Computed values

Pt2Zn13 (P-1) was studied in r2SCAN, where its bulk elastic modulus equals 90 GPa.

Rh3Sb (P63/mmc, #194) was studied in r2SCAN, where its imaginary part of the interband dielectric function at 0.5 eV equals 72, its imaginary part of the interband dielectric function at 0.75 eV equals 44, its imaginary part of the interband dielectric function at 1 eV equals 28, its imaginary part of the interband dielectric function at 1.25 eV equals 39, its imaginary part of the interband dielectric function at 1.5 eV equals 39 and its imaginary part of the interband dielectric function at 2 eV equals 39.

Pd3Cs2Se4 (Fmmm, #69) was studied in r²SCAN+rVV10, where its EFG tensor eigenvalue Vzz for Cs equals -5.90 ×10²¹ V/m², its cesium electric field gradient (EFG) asymmetry parameter equals 0.59, its absolute value of the nuclear quadrupole coupling constant of cesium equals 0.489 MHz, its highest-frequency Cs NQR line equals 0.101 MHz, its EFG tensor eigenvalue Vzz for Se equals -1.18 ×10²¹ V/m² and its selenium electric field gradient (EFG) asymmetry parameter equals 0.91.

Ga2AgBa6 (Immm, #71) was studied in r2SCAN, where its magnetic moment equals 0.15 Bohr magnetons per atom.

InGeTe3 (P21/m) was studied in r²SCAN+rVV10, where its absorption cross section per particle volume (C_abs/V) for a small sphere immersed in water, 400 to 700 nm equals 11 μm²/μm³ and its absorption cross section per particle volume (C_abs/V) for a small sphere immersed in water, 700 to 1350 nm equals 4.5 μm²/μm³.

Within r²SCAN+rVV10, Bi2Ag2La (Cmcm, #63) is found to have a spectral position of the reflectivity minimum of 510 nm and a R_min at the reflectivity dip of 49 %.

Within r2SCAN, Y2PaMoO8 (Cmmm) is found to have an energy separation to the next valence band of the same spin of 1.94 eV.

C10H8N2Se (P-1, #2) was studied in r²SCAN+rVV10, where its elastic modulus c24 equals -1.8 GPa, its elastic modulus c25 equals -1.7 GPa, its elastic modulus c26 equals 0.9 GPa, its elastic modulus c34 equals -2.7 GPa, its elastic modulus c35 equals 2.9 GPa and its elastic modulus c36 equals 1.0 GPa.

AgTeSeBr (P21/c, #14) was studied in r²SCAN+rVV10, where its volume per atom equals 28.6 Å^3/atom.

KDy(SO4)2·H2O (P21/c, #14) was studied in r2SCAN, where its mean Bader atomic volume of potassium equals 20.3 Å³, its mean Bader atomic volume of dysprosium equals 13.0 Å³, its mean Bader atomic volume of hydrogen equals 2.0 Å³, its mean Bader atomic volume of sulfur equals 3.4 Å³ and its mean Bader atomic volume of oxygen equals 15.5 Å³.

SnInPd2Sr (P4/nmm, #129) was studied in r2SCAN, where its real part ε1 of the complex permittivity for 633 nm light equals -9.9 and its imaginary part of the dielectric function at 633 nm equals 7.6.

Within r2SCAN, Cu2Tl3O4 (C2/c, #15) is found to have a volume per atom of 17.4 Å^3/atom.

Within r2SCAN, the 99Ru Mössbauer effect in RuMoV3 (C2/m, #12) is found to have an isomer shift at Ru nuclei with respect to a metallic Ru absorber of 0.16 mm/s, a nuclear quadrupole coupling constant of ruthenium of -0.13 mm/s, an EFG tensor eigenvalue Vzz for Ru of -1.63 ×10²¹ V/m² and a ruthenium electric field gradient (EFG) asymmetry parameter of 0.10.

Within r2SCAN, WTmO4Br (P-1, #2) is found to have an elastic modulus c11 of 105 GPa, an elastic modulus c12 of 31.6 GPa, an elastic modulus c13 of 43.7 GPa, an elastic modulus c22 of 140 GPa, an elastic modulus c23 of 30.3 GPa and an elastic modulus c33 of 125 GPa.

Within r²SCAN+U, SnFeCdO4 (Imma, #74) is found to have a volume per atom of 13.0 Å^3/atom.

Within r2SCAN, TiTa6Ru2 (C2/m) is found to have a lightness in the CIE L*a*b* color space of 82, a CIELAB a* of -2, a CIELAB yellow-blue coordinate b* of 2 and a chroma in the CIE L*a*b* colour space of 2.

C21H15NO3 (P-1) was studied in r²SCAN+rVV10 shifted to the HSE06 gap, where its calculated blueshift of the absorption onset from the bandgap equals 0.00 eV, its direct absorption edge (α = 10 μm⁻¹) equals 2.81 eV, its direct-transition absorption coefficient α(589 nm) equals 0.00 per μm and its ideal solar cell efficiency η (thickness L = 0.5 μm, direct absorption) equals 6.5 %.

Within r2SCAN, BiZnZr6 (Pm-3, #200) is found to have a DOS(EF) (with SOC) of 0.94 per eV per atom.

Within r2SCAN, Ga9Ag2Y3 (Immm, #71) is found to have a volume per atom of 18.9 Å^3/atom.

RuY3O7 (C2221, #20) was studied in HSE06, where its calculated bandgap energy equals 2.33 eV.

Within r2SCAN, Au4CuSr2Si3 (P-4m2, #115) is found to have a volume per atom of 19.8 Å^3/atom.

Within r²SCAN+rVV10 shifted to the HSE06 gap, C3H4BN2Cl3 (P-1, #2) is found to have a direct absorption edge (α = 1 μm⁻¹) of 5.82 eV, a calculated blueshift of the absorption onset from the bandgap of 0.13 eV, a direct absorption edge (α = 10 μm⁻¹) of 5.88 eV, a direct-transition absorption coefficient α(589 nm) of 0.00 per μm and an ideal solar cell efficiency η (thickness L = 0.5 μm, direct absorption) of 0.0 %.

Within r2SCAN, VCoKSe3 (P21/m, #11) is found to have a magnetic moment of 0.00 Bohr magnetons per atom.

Within r²SCAN+rVV10, C5H9N2O8Y (C2221, #20) is found to have an effective electron mass in the c direction of 3.1 m0 and a conduction-band effective mass along a of 6.7 m0.

Experiment gives CdSiAs2 (I-42d) a band gap of 1.55 eV (chalcopyrite, at Γ). chalcopyrite cadmium silicon diarsenide was studied in GW (G₀W₀@r²SCAN), where its calculated bandgap energy equals 1.49 eV.

Sn4In4Mg (I4/mmm, #139) was studied in r2SCAN, where its E_f equals 0.07 eV/atom.

C13H24N2O (P2/c, #13) was studied in HSE06, where its calculated bandgap energy equals 6.17 eV.

Gd2Mo2O7 (I41/a) was studied in r²SCAN+U, where its number of 2p electrons per oxygen atom in filled states equals 4.9 and its occupied O 2p band centre relative to the VBM equals -4.03 eV.

InAuZrHf (P4mm, #99) was studied in r2SCAN, where its R(450 nm) equals 44 %, its R(550 nm) equals 44 %, its R(633 nm) equals 50 % and its R(650 nm) equals 53 %.

CeAgTeS (R-3m) was studied in r²SCAN+rVV10, where its unsigned on-site spin magnetic moment (Ce, w/ SOC) equals 0.98 μB and its total spin moment M_spin with spin–orbit coupling (SOC) equals 0.99 μB per formula unit.

Within r²SCAN+rVV10, SrBaSbI (R3m, #160) is found to have an electron effective mass m* of 0.60 m0.

Within r2SCAN, BaAuIn2Sn (I4mm) (remark: metallic, and in good metals electrons carry most of the heat) is found to have a bulk/shear modulus ratio of 2.42, a longitudinal speed of sound of 3.15 km s⁻¹, a transverse elastic wave velocity vt of 1.63 km s⁻¹, an average sound velocity of 1.82 km s⁻¹, a Debye temperature of 179 K and a minimum lattice thermal conductivity of 0.39 W m-1 K-1.